Computed values

When the reaction Hf(hfac)2* + Hhfac(g) → Hf(hfac)3* + H* (on O) at a top Hf atom (originally bonded to 5 O) on clean a-HfO2 (cell area 1.19 nm²) is calculated with rev-vdW-DF2//r2SCAN+rVV10 (remark: not checked against measurements; a state may be metastable; crowded by its periodic images; one patch of a glass that a learned potential made), the ΔE_rxn for the ligand-uptake step is -1.37 eV. When the reaction HfBr* + F* + SiBr4(g) → HfBr2* + SiFBr3(g) at a top Hf atom (originally bonded to 6 F) on HfF4 surface with (100) orientation (cell area 1.52 nm²) is calculated with HSE06-D3(BJ)//r2SCAN+rVV10 (remark: not checked against measurements; a state may be metastable), the ΔE_rxn for the ligand-uptake step is -0.14 eV. We ran ωB97M-V//r2SCAN+rVV10 on the reaction Zr* + F* + HCl(g) → ZrCl* + HF(g) at the added Zr atom (originally bonded to 6 F) on β-phase ZrF4(100) with a single added ZrF4 unit (cell area 1.54 nm²) (remark: not checked against measurements) and found that its ΔE_rxn for the ligand-uptake step is 0.29 eV. When the reaction In(OCH3)2* + F* + CH3OH(g) → In(OCH3)3* + HF(g) at a top In atom (originally bonded to 3 O and 3 F) on fluorinated bixbyite In2O3(111), with 3.4 F per nm² (1.78 nm² cell) is calculated with HSE06-D3(BJ)//r2SCAN+rVV10 (remark: not checked against measurements), the ΔE_rxn for the ligand-uptake step is 0.12 eV. When the reaction Al(acac)2* + Hacac(g) → Al(acac)3* + H* (on O) at a top Al atom (originally bonded to 3 O) on clean a-Al2O3 (cell area 1.11 nm²) is calculated with RPBE//r2SCAN+rVV10 (remark: not checked against measurements; a state may be metastable; crowded by its periodic images; one patch of a glass that a learned potential made), the ΔE_rxn for the ligand-uptake step is 0.40 eV. When the reaction ZrI2* + F* + HI(g) → ZrI3* + HF(g) at a top Zr atom (originally bonded to already come out onto the surface, 6.4 Å from its site, and has 6 F) on fluorinated (-111)-oriented slab of monoclinic ZrO2 with 18.0 × 10¹⁴ fluorine atoms per cm² (restructured surface, 1.33 nm² supercell) is calculated with r2SCAN+rVV10 (remark: not checked against measurements; a state may be metastable; the surface has many rebuilt forms, and lower ones may exist; the surface is metastable, as it has a lower form), the ΔE_rxn for the ligand-uptake step is 0.36 eV. We ran r2SCAN+rVV10 on the reaction Al* + F* + Hacac(g) → Al(acac)* + HF(g) at the added Al atom (originally bonded to 5 F) on α-AlF3(01-12) with one added AlF3 unit (1.92 nm² cell) (remark: not checked against measurements; a state may be metastable) and found that its ΔE_rxn for the ligand-uptake step is -0.80 eV. We ran HSE06-D3(BJ)//r2SCAN+rVV10 on the reaction Fe* + PMe3(g) → Fe(PMe3)* at a top Fe atom (originally bonded to 5 Cl) on FeCl2(10-14) (1.50 nm² cell) (remark: not checked against measurements) and found that its ΔE_rxn for the ligand-uptake step is -1.39 eV. We ran r2SCAN+rVV10 on the reaction Zr* + CH3COOH(g) → Zr(CH3COO)* + H* (on O) at a top Zr atom (originally bonded to 6 O) on ZrO2(-111) (monoclinic phase, bare surface) (cell area 1.33 nm²) (remark: not checked against measurements) and found that its ΔE_rxn for the ligand-uptake step is -2.80 eV. We ran RPBE//r2SCAN+rVV10 on the reaction Hf(C2H5)2* + F* + C2H6(g) → Hf(C2H5)3* + HF(g) at a top Hf atom (originally bonded to 6 F) on HfF4 in amorphous form (cell area 1.39 nm²) (remark: not checked against measurements; one site of one small amorphous model) and found that its ΔE_rxn for the ligand-uptake step is 3.52 eV. We ran HSE06-D3(BJ)//r2SCAN+rVV10 on the reaction Ti(acac)2* + Hacac(g) → Ti(acac)3* + H* (on O) at a top Ti atom (originally bonded to 5 O) on bare rutile TiO2(110) (1.15 nm² cell) (remark: not checked against measurements; a state may be metastable; crowded by its periodic images; sensitive to the slab's thickness) and found that its ΔE_rxn for the ligand-uptake step is -1.17 eV. We ran HSE06-D3(BJ)//r2SCAN+rVV10 on the reaction Zn(NMe2)* + Cl* + HNMe2(g) → Zn(NMe2)2* + HCl(g) at a top Zn atom (originally bonded to 4 Cl) on δ-ZnCl2(100) (1.82 nm² cell) (remark: not checked against measurements) and found that its ΔE_rxn for the ligand-uptake step is 0.93 eV. We ran ωB97M-V//r2SCAN+rVV10 on the reaction ZnI* + F* + SiI4(g) → ZnI2* + SiFI3(g) at a top Zn atom (originally bonded to 4 F and 1 O) on fluorinated (10-10)-oriented wurtzite ZnO, fluorine areal density 11.9×10¹⁴ cm⁻² (cell area 1.34 nm²) (remark: not checked against measurements; a state may be metastable; the surface is metastable, as it has a lower form) and found that its ΔE_rxn for the ligand-uptake step is -1.40 eV. We ran r2SCAN+rVV10 on the reaction Ga* + F* + Sn(acac)2(g) → Ga(acac)* + SnF(acac)(g) at a top Ga atom (originally bonded to 5 F) on GaF3 in amorphous form (cell area 1.39 nm²) (remark: not checked against measurements; one site of one small amorphous model) and found that its ΔE_rxn for the ligand-uptake step is -1.20 eV.